tetragonal Na3AuO2 in P42/mnm, Cd_{Au}, sublattice concentration 1/8
functional: DFT-HSE06
substitution energy: 1.02 eV

FeNiPt in Cmcm
functional: DFT-r2SCAN
volume: 12.8 Å³/atom

orthorhombic MgV2O5 in Cmcm, Cd_{V}, Cd doping level: 12.5%
functional: DFT-PBEsol
net spin moment of the cell: 5 μB
largest spin moment on one atom: 0.674 μB

tetragonal Sn3Sb2As in I4/mmm, V_{Sb}[0], 30 atoms/cell
functional: DFT-r2SCAN
mean outward shift of the defect site's first shell of neighbours: 0.032 Å
largest shift of a host atom: 0.188 Å

MgV2O4 in P3m1, Ti substituting for V (site 6 of 6), 1 in 12
functional: r2SCAN+SOC
density of states within about 0.4 eV of the Fermi level: 0.364 states/eV per atom
net spin moment of the cell: 22.98 μB
largest spin moment on one atom: 2.039 μB
largest orbital moment on one atom, in size: 0.036 μB

cubic Laves phase TiCo2
functional: WC
density of states within about 0.4 eV of the Fermi level: 1.410 states/eV per atom

Cd3ZnTe4 in I-42m
functional: DFT-PBEsol
shear modulus (Hill average): 16.51 GPa
Young's modulus (Hill average): 44.06 GPa
elastic constant C11: 57.95 GPa
elastic constant C12: 37.45 GPa
elastic constant C13: 37.45 GPa
elastic constant C33: 57.70 GPa

Rb2TeO2F4 in C2/m, (110) surface, 10.4 Å film
functional: HISS
calculated band gap: 6.29 eV

rhombohedral Au5Sn in R32, Co_{Sn}, sublattice concentration 1/4
functional: rev-vdW-DF2
remark: doubtful
density of states within about 0.4 eV of the Fermi level: 0.453 states/eV per atom

orthorhombic Sr2PdAuZn2 in Pmc21
functional: SOGGA
volume: 22.0 Å³/atom

tetragonal Pt5Ni3 in P4/mmm
functional: MN15-L
density of states within about 0.4 eV of the Fermi level: 1.063 states/eV per atom
spin polarisation near the Fermi level: -67.60 %
largest spin moment on one atom: 1.101 μB

tetragonal Fe2CoPt2Ni in P4mm
functional: PET-OMat-S (machine-learned potential)
bulk modulus: 90 GPa